First-principles data

harmonic free energies on optB88-vdW//rev-vdW-DF2 gives an adlayer of NH3 on Ir(100) (1.19 nm² cell) (remark: rough, and ignores reactions) an equilibrium adlayer density at 200 °C in 10 Pa NH3 of 0.8 per nm², an equilibrium adlayer density at 300 °C in 10 Pa NH3 of 0.8 per nm² and an equilibrium adlayer density at 400 °C in 10 Pa NH3 of 0.0 per nm².
rev-vdW-DF2//r²SCAN+rVV10 gives the etch step (*O)2Si(OH)2 + H2O(g) → (*O)Si(OH)3 + *OH (H2O breaking the Si-O back bond, with a neighbouring group of the surface as the proton's relay; once the site has reacted with 1 H2O) on amorphous SiO2 with 1.4 free OH per nm² (at the Si that starts bonded to O at 1.61, O at 1.63, O at 1.63 and O at 1.64 Å, whose 1.63 Å bond breaks, 1.45 nm² cell) (remark: r2SCAN+rVV10 missed its lab check on barriers; a higher saddle may lie on the way; one patch of a glass that a learned potential made; one site of one small amorphous model; other bonds change too; the saddle covers only a later part of the step; the surface is metastable, as it has a lower form) a ΔE‡ relative to the adsorbed reactants of 2.06 eV and a transition-state energy minus the sum of the isolated reactant energies of 1.40 eV.
r²SCAN+rVV10 predicts that the reaction O-H* + Cu(acac)2 → O-Cu(acac)* + Hacac (first ligand exchange) on OH-terminated α-Al2O3(0001) with a bridging-OH coverage of 15.3 per nm² (in-plane supercell area 1.37 nm²) has a ZPE correction to the adsorption energy of the unreacted adsorbed state of 0.00 eV and a ZPE(separated products) − ZPE(separated reactants) of -0.01 eV.
r2SCAN predicts that C on O's site next to Si on Hf's site in HfO2 [Pca21] (charge +4, at a 4-fold site of O, C1 symmetry, local vibrational mode: the 3rd highest of 5) (remark: its lab check passed, but had no case like this) has a harmonic vibrational frequency shift on substituting ³⁰Si for the defect's ²⁸Si of -10.1 1/cm and a harmonic isotopic shift on replacing ¹⁶O with ¹⁸O at a site 1.66 Å from the defect's Si of -14.0 1/cm.
BEEF-vdW on rev-vdW-DF2 geometries predicts that an ordered monolayer of the thiol C10H5F17S (R-SH → RS* + H*, R = 1H,1H,2H,2H-perfluorodecyl, H* on a surface anion) on clean h-La2O3(0001) surface (3.74 × 10¹⁴ molecules/cm², 2 per cell) (remark: not checked against measurements; includes a rearrangement of the surface) has an energy of reaction per attached molecule starting from the unfunctionalised substrate and the gas (negative if downhill) of -1.81 eV.
r2SCAN predicts that ruthenium [Fm-3m, cubic] ((111) equi-biaxial tensile straining with free Poisson relaxation perpendicular to the plane) (remark: run without spin, though a magnetic state lies lower at the highest stress; past the first instability in r2SCAN) has a tension-positive in-plane direct stress along [1-10] at the highest stress reached of 44.3 GPa, an in-plane normal stress σ ⊥ [1-10] at σ_max (+ for tension) of 44.3 GPa, a min. Ru-Ru distance at max. stress (neighbors defined at zero strain) of 2.69 Å and a longest Ru–Ru bond length at peak stress (bonds as defined in the unstrained crystal) of 3.05 Å.
ωB97M-V/SMD//B3LYP-D4 with no outer waters predicts that CH2N5⁻ binding to [Sn(CH3N5)(OH)(H2O)2]⁺ in water to give [Sn(CH2N5)(CH3N5)(OH)] with release of 2 H2O (ligand, in any protonation state: 5-aminotetrazolate) (remark: this method missed its lab check; the method's mean absolute error on like measurements is 9.3 log units) has a log10 of the complex formation constant at 25 °C of 5.8 and a ΔrG° at 25 °C of -33.3 kJ/mol.
r²SCAN on HSE06 geometries gives Zn on the Si site in 3C-silicon carbide [F-43m, cubic] (3C polytype, charge -1, spin 1/2, about C3v symmetry, nucleus: C with 3 Si at 1.86 Å and 1 Zn at 2.19 Å, with the most spin) (remark: in a test radical the isotropic part was over 25% off the all-electron value) a ¹³C isotropic hyperfine parameter a_iso of 85.1 MHz and a dipolar ¹³C hyperfine coupling constant T (A∥ = a_iso + 2T) of 46.2 MHz.